Computed values

1. amorphous oxide with a metal composition of In:Ga:Zn = 4:2:3, In atom (bonded to 5 O and 1 H; to 6 O without the defect; 2.18 Å from the defect) at an O vacancy holding two H (charge 0; as two H on metals; the missing O was bonded to 2 In and 2 Ga; nearest metals Ga at 1.7 Å, Ga at 2.2 Å, In at 2.4 Å, In at 2.4 Å and Zn at 3.6 Å): r2SCAN meta-GGA (remark: such values missed their lab check, which had only other elements; a learned potential made the glass; the sign means little, as η is near 1) quadrupole coupling C_Q of ¹¹⁵In 135 MHz, field-gradient asymmetry η 0.98
2. the gas-phase dissociative ionization e⁻ + c-C4H2F4 → C4H2F3 (SMILES F[C]1C=CC1(F)F) + F⁺ + 2 e⁻, parent molecule: 3,3,4,4-tetrafluorocyclobutene: CCSD(T)//ωB97X-D3(BJ) thermochemical threshold energy at 0 K 22.25 eV
3. gaseous Cd(OH)2: PBE0-D3(BJ) dipole moment 1.78 D, HOMO energy -8.21 eV, calculated HOMO-LUMO gap 6.65 eV, zero-point energy 66.2 kJ/mol, standard entropy at 298 K 302 J/(mol K), harmonic wavenumber of the strongest infrared band 649 cm-1
4. uncovered (110) face of tungsten, intact adsorbed SiMe3(NMe2), surface coverage 0.88 nm⁻²: r2SCAN on r2SCAN+rVV10 geometries work function with the adsorbate 3.44 eV
5. adsorbate-free As-terminated Si(001) surface with 2×1 periodicity, reaction Sb (adatom) + As (top layer) → Sb (top layer) + As (adatom) (an adatom's exchange into the top layer), slab model with a 2.36 nm² lateral cell: rev-vdW-DF2//r2SCAN+rVV10 (remark: not checked against measurements) reaction energy 1.12 eV, reaction energy (to the product, at the best site found) 0.35 eV
6. molybdenite (MoS$_2$) in P6$_3$/mmc, Pd-for-Mo substitution: r2SCAN+rVV10 with HSE06 band edges highest stable charge 1 e
7. O at the Cu(111)/β-Si$_3$N$_4$(0001) coincidence interface, areal solute density 1/0.50 nm⁻², commensurate 9:1 surface cells, θ = 0°, ε(Si$_3$N$_4$) = -0.3%, -0.3%: RPBE (remark: not checked against measurements; an idealized interface, with no sites tried inside the Si3N4) segregation energy from an interstitial site in bulk Cu (negative if bound) (most stable site) -2.88 eV
8. amorphous InGaZnO4 of low density (5.24 g/cm³), O atom (bonded to 2 In and 1 Zn; 3.83 Å from the defect) at interstitial H (charge -1; as a hydroxyl; nearest metals Zn at 2.4 Å, Zn at 2.4 Å, Ga at 2.7 Å, In at 3.0 Å and Zn at 3.4 Å): r2SCAN meta-GGA (remark: not checked against measurements; a learned potential made the glass; metals trap two of the electrons, and in HSE06 such forms are almost never as stable as charge +1; includes a lasting rearrangement of the glass; without the cell's charged background, about 0.2 eV higher per unit of positive charge; with the core hole its sign may differ) initial-state O 1s binding-energy shift (relative to its element's mean in the defect-free film) -0.16 eV, initial-state O 1s binding-energy shift (relative to the same atom without the defect) 0.09 eV
9. beta-ZrSi in Cmcm, single-crystalline, (110) top surface, I ∥ [001], specularity parameter p = 0 at all surfaces: r2SCAN + a Boltzmann size-effect model (remark: not checked against measurements; its bulk resistivity comes from a calculation that missed its lab check) square-wire resistivity at 295 K (5 nm wide) 45.7 μΩ cm, square-wire resistivity at 295 K (10 nm wide) 28.9 μΩ cm, square-wire resistivity at 295 K (20 nm wide) 20.0 μΩ cm
10. [FeF$_4$]²⁻ anion in water, distorted tetrahedral, quintet: B3LYP-D4/C-PCM with no outer waters bond length from Fe to F 1.968 Å
11. dissociation of HNO$_3$ into HONO and O in the gas phase, parent molecule: nitric acid: r2SCAN-D4//ωB97X-D3(BJ) (remark: not checked against measurements) bond dissociation energy at 0 K 3.49 eV
12. Ga$_2$O$_3$ in the amorphous state, Ga atom (bonded to 4 O; to 5 O without the defect; 3.69 Å from the defect) at an O vacancy (charge +2; the missing O was bonded to 3 Ga; nearest metals Ga at 2.4 Å, Ga at 2.4 Å, Ga at 3.0 Å, Ga at 3.2 Å and Ga at 3.5 Å): HSE06 on r2SCAN geometries (remark: such values missed their lab check; a learned potential made the glass; includes a lasting rearrangement of the glass) quadrupole coupling C_Q of ⁷¹Ga -21.5 MHz